With MS1, we obtain for manganese at the silver position (6-fold site) in Ag<sub>4</sub>TeO<sub>4</sub>S [P2<sub>1</sub>3] (substitution level 1/16) (remark: doubtful: the moment doesn't fit the electron count, so bands are partly filled on this k-mesh) a theoretical widest gap near the Fermi level of 0.694 eV and a theoretical gap between filled and empty levels of 0.000 eV.
Calculations on selenium at the oxygen position (next to 2 Cu) in distrontium cuprate (Sr<sub>2</sub>CuO<sub>3</sub>) [Immm] (substitution level 1/15) with BLYP (remark: doubtful: it includes the strain energy of another functional's geometry) yield a substitution energy of 3.81 eV.
Calculations on molybdenum triselenide (MoSe<sub>3</sub>) [Cmcm] with GFN1-xTB (tight binding) yield a density of states within about 0.4 eV of the Fermi level of 0.407 states/eV per atom, a shear modulus (Hill average) of 18.26 GPa, a Young's modulus (Hill average) of 47.61 GPa and a Poisson's ratio (Hill average) of 0.304.
With r²SCAN, we obtain for ordered Cd<sub>0.375</sub>Hg<sub>0.375</sub>Zn<sub>0.25</sub>Se [Cmm2] a lattice constant a of 8.530 Å, a lattice constant b of 8.534 Å and a lattice constant c of 12.06 Å.
Calculations on the (100) surface of Ag<sub>2</sub>Au<sub>8</sub>Sc [C2/m] (14.3-Å-thick slab) with r²SCAN yield a mean distance to the nearest neighbour of 2.834 Å, a distance between the film's outermost nuclei of 13.31 Å and a shortest distance between two atoms of 2.768 Å.
Calculations on HfSe<sub>5</sub> [Cmcm] with BEEF-vdW yield a volume of 28.4 Å³ per atom.
Calculations on a neutral vacancy on the palladium sublattice (next to 3 Au, 6 Pd and 3 Zn) in Zn<sub>2</sub>Au<sub>2</sub>Pd<sub>5</sub> [C2/m] (36-atom simulation cell) with optPBE-vdW yield a density of states within about 0.4 eV of the Fermi level of 0.505 states/eV per atom.
Calculations on Zn<sub>3</sub>YMg<sub>3</sub> [P6<sub>3</sub>/m] with GGA-PBEsol yield an energy of formation of -0.16 eV per atom.
Calculations on the (101) surface of VRb<sub>2</sub>F<sub>2</sub>Br<sub>4</sub> [I4/mmm] (11.6-Å-thick slab) with GGA-PBEsol yield an ionization potential of 5.61 eV.
With GGA-PBEsol, we obtain for Br substituting for S in Cu2ZnSnSSe3 [P1] (1 in 4) (remark: doubtful) a substitution energy of 0.55 eV.
With HSE, we obtain for MgCdSc3Ag [I4/mmm] a theoretical band gap of 0.00 eV.
With vdW-DF, we obtain for a neutral vacancy on the aluminum sublattice (12-fold site) in Al<sub>4</sub>Cu<sub>2</sub>Rh [Cmmm] (42-atom simulation cell) a density of states within about 0.4 eV of the Fermi level of 0.262 states/eV per atom.